Simulation summary

- Te₀.₅₃Ge₀.₃₂Se₀.₁₅ glass: r²SCAN+rVV10 (remark: a learned potential made the glass) volumetric mass density 5.230 g/cm³, Young's modulus E 21.9 GPa, mean coordination number ⟨r⟩ 2.68, mean bond distance 2.608 Å, per-atom formation energy 0.00283 eV per atom
- Si₀.₇₂P₀.₂₈O₂.₁₄ glass: DFT (r2SCAN) (remark: a learned potential made the glass) total dielectric constant (electronic + ionic) 4.17
- boron-carbon-hydrogen glass (25 at.% B, 43 at.% C and 32 at.% H, 2.374 g/cm3): r²SCAN+rVV10 (remark: a learned potential made the glass) Young's modulus E 311 GPa, mean coordination number ⟨r⟩ 4.04, mean bond distance 1.577 Å, per-atom formation energy 0.287 eV per atom, pressure 21 GPa
- Al₀.₃₃La₀.₃Hf₀.₂₈Zr₀.₀₉O₁.₆₉ glass: r²SCAN+rVV10 (remark: a learned potential made the glass) volumetric mass density 6.311 g/cm³, Young's modulus E 116 GPa, average cation CN 5.92, mean bond distance 2.179 Å, per-atom formation energy -3.59 eV per atom
- amorphous Hf77Nb23 oxide: r²SCAN with HSE06's shift (remark: a learned potential made the glass) calculated Eg (Tauc) 4.54 eV, refractive index (633 nm) 2.126
- silicon calcium oxynitride glass (Ca/(Si+Ca) = 0.23, N/(N+O) = 0.18): r²SCAN with HSE06's shift (remark: a learned potential made the glass) calculated Eg (Tauc) 5.82 eV, refractive index (633 nm) 1.643
- silicon strontium zirconium aluminum oxynitride glass (Sr/(Si+Sr+Zr+Al) = 0.27, Zr/(Si+Sr+Zr+Al) = 0.2, Al/(Si+Sr+Zr+Al) = 0.07, N/(N+O) = 0.41): r²SCAN+rVV10 (remark: a learned potential made the glass) volumetric mass density 3.934 g/cm³, Young's modulus E 103 GPa, average cation CN 5.19, mean bond distance 2.153 Å, per-atom formation energy -2.44 eV per atom
- Ge₀.₃₆S₀.₃₃Se₀.₃₁ glass: DFT (r2SCAN) (remark: a learned potential made the glass) total dielectric constant (electronic + ionic) 8.83
- Sb₀.₅₅Te₀.₃Se₀.₀₈In₀.₀₇ glass: r²SCAN with HSE06's shift (remark: a learned potential made the glass) refractive index (1550 nm) 5.578
- Zr₀.₄₄La₀.₂₂Al₀.₂Hf₀.₁₄O₁.₇₉ glass: r²SCAN with HSE06's shift (remark: a learned potential made the glass) calculated Eg (Tauc) 5.34 eV, refractive index (633 nm) 2.050
- Hf₀.₈₅Ta₀.₁Al₀.₀₅O₂.₀₂ glass: r²SCAN+rVV10 (remark: a learned potential made the glass) volumetric mass density 8.997 g/cm³, Young's modulus E 142 GPa, average cation CN 6.25, mean bond distance 2.080 Å, per-atom formation energy -3.61 eV per atom
- amorphous C69H31 at 2.236 g/cm³: r²SCAN+rVV10 (remark: a learned potential made the glass) Young's modulus E 249 GPa, mean coordination number ⟨r⟩ 3.38, mean bond distance 1.473 Å, per-atom formation energy 0.275 eV per atom, pressure 11 GPa
- Al₀.₅₉Sr₀.₂₂Si₀.₁₉O₁.₄₈ glass: DFT (r2SCAN) (remark: a learned potential made the glass) total dielectric constant (electronic + ionic) 8.57
- Zr₀.₃₆Hf₀.₂₆Nb₀.₂₃Y₀.₁₅O₂.₀₄ glass: r²SCAN+rVV10 (remark: a learned potential made the glass) volumetric mass density 6.455 g/cm³, Young's modulus E 129 GPa, average cation CN 6.56, mean bond distance 2.127 Å, per-atom formation energy -3.52 eV per atom
- amorphous Al67Ti26Si7 oxide: r²SCAN+rVV10 (remark: a learned potential made the glass) volumetric mass density 3.361 g/cm³, Young's modulus E 142 GPa, average cation CN 4.88, mean bond distance 1.843 Å, per-atom formation energy -3.21 eV per atom
- amorphous Si91O9 at 2.453 g/cm³: r²SCAN+rVV10 (remark: a learned potential made the glass) Young's modulus E 118 GPa, mean bond distance 2.278 Å, per-atom formation energy -0.114 eV per atom, pressure 2.7 GPa
- amorphous Ba39Al33Si18B10 oxynitride with 34% N: r²SCAN+rVV10 (remark: a learned potential made the glass) mean bond distance 2.327 Å, per-atom formation energy -2.45 eV per atom
- amorphous Hf36Zr26Nb20Al18 oxide: r²SCAN with HSE06's shift (remark: a learned potential made the glass) calculated Eg (Tauc) 4.38 eV, refractive index (633 nm) 2.116
- silicon-carbon-nitrogen-hydrogen glass (22 at.% Si, 18 at.% C, 21 at.% N and 39 at.% H, 2.007 g/cm3): DFT (r2SCAN) (remark: a learned potential made the glass) total dielectric constant (electronic + ionic) 5.47
- Si₀.₉₃Li₀.₀₇O₁.₈₉ glass: DFT (r2SCAN) (remark: a learned potential made the glass) total dielectric constant (electronic + ionic) 4.02
- silicon aluminum oxynitride glass (Al/(Si+Al) = 0.16, N/(N+O) = 0.48): DFT (r2SCAN) (remark: a learned potential made the glass) total dielectric constant (electronic + ionic) 6.68
- amorphous Al62B20Si18 oxide: DFT (r2SCAN) (remark: a learned potential made the glass) total dielectric constant (electronic + ionic) 6.41
- Hf₀.₄₉La₀.₄Ti₀.₁₁O₁.₈ glass: DFT (r2SCAN) (remark: a learned potential made the glass) total dielectric constant (electronic + ionic) 21.9
- Sb₀.₅₆S₀.₃₆Ge₀.₀₈ glass: r²SCAN+rVV10 (remark: a learned potential made the glass) volumetric mass density 4.907 g/cm³, Young's modulus E 28.2 GPa, mean coordination number ⟨r⟩ 2.77, mean bond distance 2.642 Å, per-atom formation energy -0.0598 eV per atom